RuPuAsH₂ (Cmcm) was studied in r2SCAN meta-GGA, where its electric field gradient Vzz at Ru equals -9.75 ×10²¹ V/m², its ηQ(Ru) equals 0.97, its magnitude of the Ru quadrupole coupling constant equals 108 MHz, its highest ν_NQR(Ru) equals 28.8 MHz, its electric field gradient Vzz at As equals -8.77 ×10²¹ V/m² and its ηQ(As) equals 0.88.
Within r²SCAN+rVV10, C14H14O3P2S (P-1) is found to have an electron band mass of 2.30 m_e.
Pt₆PdNi₅ (Immm) was studied in r2SCAN meta-GGA, where its maximum ρλ over the transport axes equals 9.33 ×10⁻¹⁶ Ω m² and its current spin polarisation P equals 29 %.
RuNi₂CoLa₈ (P2/m) was studied in r2SCAN meta-GGA, where its magnetic moment equals 0.00 μB/atom.
Within r2SCAN meta-GGA, GaAgCa₂ (Amm2) is found to have a volume-normalised absorption cross-section of a small spherical particle in water over 400–700 nm of 32 μm²/μm³ and a volume-normalised absorption cross-section of a small spherical particle in water over 700–1350 nm of 6.9 μm²/μm³.
Within r2SCAN meta-GGA, Nb₅Hf (Cmmm) is found to have a DOS at EF with SOC of 1.35 per eV per atom and a cohesive energy with SOC of 6.26 eV per atom.
Na4Y3InO8 (R-3m) was studied in r2SCAN meta-GGA, where its electron band mass equals 0.40 m_e.
LaRh3Sn2 (P6/mmm) was studied in r2SCAN meta-GGA, where its atomic volume equals 20.1 A^3/atom.
Within r²SCAN+rVV10 shifted to the HSE06 gap, C₁₀H₉BrN₂O₃ (P1̄) is found to have a refractive index n (λ → ∞) of 1.93, an electronic dielectric constant of 3.74, a n at 589 nm of 2.11, a long-wavelength Δn of 0.811, a Δn(589 nm) of 1.148 and a direct-transition absorption onset at α = 1 × 10⁴ cm⁻¹ of 2.88 eV.
C₂₈H₃₂CdO₉ (C2) was studied in r²SCAN+rVV10 shifted to the HSE06 gap, where its direct-transition absorption onset at α = 1 × 10⁴ cm⁻¹ equals 3.75 eV, its calculated onset–gap separation (E_onset − E_gap) equals 0.01 eV, its direct-transition absorption onset at α = 10 × 10⁴ cm⁻¹ equals 4.02 eV, its direct contribution to the absorption coefficient at 589 nm equals 0.00 per μm and its limiting efficiency of a 0.5-micrometre-thick solar cell based on the direct absorption spectrum equals 0.4 %.
Fe₆ScP₄ (P6̄m2) was studied in r2SCAN meta-GGA, where its number of electrons in occupied 3d states per Sc atom equals 2.0, its scandium 3d band centre (filled states only, Fermi level at zero) equals -2.98 eV, its number of electrons in occupied 3d states per Fe atom equals 6.9, its iron 3d band centre (filled states only, Fermi level at zero) equals -2.46 eV, its number of electrons in occupied 3p states per P atom equals 3.8 and its phosphorus 3p band centre (filled states only, Fermi level at zero) equals -5.18 eV.
Mo₆WV (Cmmm) was studied in r2SCAN meta-GGA, where its ε2 at 3 eV excluding the intraband (Drude) term equals 23 and its ε2 at 5 eV excluding the intraband (Drude) term equals 21.
Within r2SCAN meta-GGA, melilite-type MnSr₂Ge₂OS₆ is found to have a bulk elastic modulus of 46 GPa.
Within r2SCAN meta-GGA, the 121Sb Mössbauer spectrum of NaMoSbO5 (P21/c) is found to have an isomer shift (IS) at the Sb site relative to InSb of -3.80 mm/s, a Mössbauer quadrupole coupling of antimony of 17.45 mm/s, an electric field gradient Vzz at Sb of -39.8 ×10²¹ V/m² and a ηQ(Sb) of 0.58.
Within r2SCAN meta-GGA, Zn₃NiCa₄ (Pmm2) is found to have an ε2 at 0.5 eV excluding the intraband (Drude) term of 78, an ε2 at 0.75 eV excluding the intraband (Drude) term of 39, an ε2 at 1 eV excluding the intraband (Drude) term of 25, an ε2 at 1.25 eV excluding the intraband (Drude) term of 17, an ε2 at 1.5 eV excluding the intraband (Drude) term of 14 and an ε2 at 2 eV excluding the intraband (Drude) term of 9.8.
K₅HCl₄ (R3̄m) was studied in r²SCAN+rVV10, where its average volume of potassium atoms by Bader partitioning equals 21.9 Å³, its average volume of hydrogen atoms by Bader partitioning equals 24.0 Å³ and its average volume of chlorine atoms by Bader partitioning equals 38.7 Å³.
Within r²SCAN+U, GeVO₅P (P1̄) is found to have an elastic constant C45 of 8.7 GPa, an elastic constant C46 of 0.6 GPa and an elastic constant C56 of 1.7 GPa.
Within r2SCAN meta-GGA, CrBeSm₃S₇ (P6₃) is found to have an average spin moment per Cr atom including induced moments of 2.87 μ_B.
Sc₇Ba₇F₃₄ (C2/m) was studied in r²SCAN shifted to the HSE06 gap, where its refractive index n (λ → ∞) equals 1.96, its electronic dielectric constant equals 3.85, its n at 589 nm equals 1.47, its long-wavelength Δn equals 0.734, its Δn(589 nm) equals 0.163 and its direct-transition absorption onset at α = 1 × 10⁴ cm⁻¹ equals 0.66 eV.
Au₂Pd₅Y (I4/mmm) was studied in r2SCAN meta-GGA, where its ε2 at 0.5 eV excluding the intraband (Drude) term equals 39, its ε2 at 0.75 eV excluding the intraband (Drude) term equals 50, its ε2 at 1 eV excluding the intraband (Drude) term equals 50, its ε2 at 1.25 eV excluding the intraband (Drude) term equals 36, its ε2 at 1.5 eV excluding the intraband (Drude) term equals 26 and its ε2 at 2 eV excluding the intraband (Drude) term equals 21.
C₁₆H₁₂F₆N₂O₂Pd (P1̄) was studied in r²SCAN+rVV10, where its hull distance equals 287 meV atom⁻¹, its cohesive energy Ec equals 5.01 eV per atom and its theoretical density equals 2.03 g/cm3.
CuSr₂N₂ (I4/mmm) was studied in HSE06 hybrid DFT, where its calculated E_gap equals 0.00 eV.
Ni₁₄CoCr (Amm2) was studied in r2SCAN meta-GGA, where its E_f equals 0.04 eV per atom.
Ca₂TeAt₂ (P3̄m1) was studied in r²SCAN+rVV10, where its atomic volume equals 38.6 A^3/atom.